{"compound": "ferric oxide", "space_group": "Ia-3, cubic", "method": "r²SCAN+U", "heat of formation [eV atom⁻¹]": -1.66, "lab value": "Fe2O3 (α, R-3c): formation enthalpy -196.5 kcal/mol (298 K)"}
{"compound": "Te7SCl2", "space_group": "Cm", "method": "r²SCAN+D4", "heat of formation [eV atom⁻¹]": -0.13}
{"compound": "Al4 Pa1", "space_group": "Imma, orthorhombic", "method": "r2SCAN", "heat of formation [eV atom⁻¹]": -0.23}
{"compound": "Be1 Ge1 Ti1", "space_group": "P6₃/mmc, hexagonal", "method": "r2SCAN", "heat of formation [eV atom⁻¹]": -0.46}
{"compound": "Cr5 Li1 S8", "space_group": "C2/m, monoclinic", "method": "r2SCAN", "heat of formation [eV atom⁻¹]": -1.09}
{"compound": "In2ZrI6", "space_group": "P21/c", "method": "r2SCAN", "heat of formation [eV atom⁻¹]": -0.87}
{"compound": "zirconium diiodide", "space_group": "C2/m, monoclinic", "method": "r²SCAN+D3", "heat of formation [eV atom⁻¹]": -0.99, "lab value": "ZrI2 (phase not stated): formation enthalpy -259 kJ/mol (298 K)"}
{"compound": "B1 Be1 Ni4", "space_group": "P4/nbm, tetragonal", "method": "r2SCAN", "heat of formation [eV atom⁻¹]": -0.28}